Computed values

At the hybrid DFT (HSE06) level, the manganese niobium oxide Mn3Nb6O11 [P-3m1, trigonal] shows a calculated min. direct gap of 1.67 eV and a calculated fundamental gap including spin–orbit effects of 1.27 eV.

At the hybrid DFT (HSE06) level, MoTeSe [P-3m1, trigonal] shows a calculated min. direct gap of 1.66 eV.

At the r2SCAN+U level, the sodium molybdenum oxide Na3MoO4 [Pmn21, orthorhombic] shows a calculated min. direct gap of 1.54 eV.

According to hybrid DFT (HSE06), CaYO2(O2) [Cm] has a calculated min. direct gap of 2.22 eV and a calculated fundamental gap including spin–orbit effects of 2.04 eV.

At the hybrid DFT (HSE06) level, Dy3S2Cl5 [Pnma, orthorhombic] (remark: 4f levels left out) shows a calculated min. direct gap of 4.45 eV and a calculated fundamental gap including spin–orbit effects of 4.30 eV.

At the hybrid DFT (HSE06) level, the strontium manganese oxide Sr2Mn2O5 [Pbam, orthorhombic] shows a calculated min. direct gap of 3.16 eV.

According to hybrid DFT (HSE06), the calcium molybdenum oxide Ca3MoO6 [P21/c, monoclinic] has a calculated min. direct gap of 4.00 eV.

According to hybrid DFT (HSE06), Na2SnTeO6 [P21/c, monoclinic] has a calculated min. direct gap of 3.03 eV, a calculated fundamental gap including spin–orbit effects of 3.03 eV, a D_calc of 5.67 g cm⁻³ and an energy above the convex hull of competing phases of 64 meV atom⁻¹.

According to hybrid DFT (HSE06), ZnIn2TeS3 [Pm] has a calculated min. direct gap of 0.36 eV.

At the hybrid DFT (HSE06) level, Li4Ni3Sn5O16 [P1] shows a calculated min. direct gap of 2.31 eV, a D_calc of 5.77 g cm⁻³ and an energy above the convex hull of competing phases of 17 meV atom⁻¹.

According to hybrid DFT (HSE06), ZnAlSbTe [R3m] has a calculated min. direct gap of 2.05 eV.

At the hybrid DFT (HSE06) level, LaGeSbO6 [P312, trigonal] shows a calculated min. direct gap of 5.72 eV and a calculated fundamental gap including spin–orbit effects of 5.52 eV.

At the hybrid DFT (HSE06) level, the tin tungsten oxide Sn3WO6 [R-3, rhombohedral] shows a calculated min. direct gap of 1.65 eV, a D_calc of 7.06 g cm⁻³ and an energy above the convex hull of competing phases of 141 meV atom⁻¹.

At the hybrid DFT (HSE06) level, MnSb2Se4 [C2/m, monoclinic] shows a calculated min. direct gap of 1.60 eV.

At the hybrid DFT (HSE06) level, the chromium titanium oxide CrTi2O5 [C2/c, monoclinic] shows a calculated min. direct gap of 1.63 eV, a D_calc of 4.53 g cm⁻³ and an energy above the convex hull of competing phases of 6 meV atom⁻¹.

According to hybrid DFT (HSE06), ordered Mg0.2Zn0.8Te [I-4, tetragonal] has a calculated min. direct gap of 2.36 eV, a calculated fundamental gap including spin–orbit effects of 2.06 eV, a D_calc of 5.13 g cm⁻³ and an energy above the convex hull of competing phases of 8 meV atom⁻¹.

At the hybrid DFT (HSE06) level, tetragonal CaSiO3 perovskite [I4/mcm, tetragonal] shows a calculated min. direct gap of 6.05 eV, a D_calc of 4.25 g cm⁻³ and an energy above the convex hull of competing phases of 225 meV atom⁻¹. When CaSiO3 (wollastonite, triclinic, P-1) is measured, the density is 2.8 g/cm³ (specific gravity).

According to hybrid DFT (HSE06), CaPbAl4O8 [Imm2] has a calculated min. direct gap of 5.31 eV.

According to hybrid DFT (HSE06), the rubidium mercury bromide RbHgBr3 [C2/c, monoclinic] has a calculated min. direct gap of 2.39 eV.

At the r2SCAN0 level, NaPO3 [P-1, triclinic] shows a calculated min. direct gap of 8.49 eV, a D_calc of 2.71 g cm⁻³ and an energy above the convex hull of competing phases of 12 meV atom⁻¹. In the lab, NaPO3 (phase not stated) shows a density of 2.476 g/cm³ (described as glassy mass).

At the hybrid DFT (HSE06) level, the tantalum platinum sulfide Ta2Pt3S8 [Pbam, orthorhombic] shows a calculated min. direct gap of 1.31 eV and a calculated fundamental gap including spin–orbit effects of 1.06 eV.

At the hybrid DFT (HSE06) level, B1 LaP shows a calculated min. direct gap of 0.53 eV.

At the hybrid DFT (HSE06) level, the thallium holmium telluride Tl9HoTe6 [I4/m, tetragonal] (remark: 4f levels left out) shows a calculated min. direct gap of 1.07 eV.

According to hybrid DFT (HSE06), the chromium titanium oxide Cr2TiO5 [C2/c, monoclinic] has a calculated min. direct gap of 3.30 eV, a D_calc of 4.77 g cm⁻³ and an energy above the convex hull of competing phases of 61 meV atom⁻¹.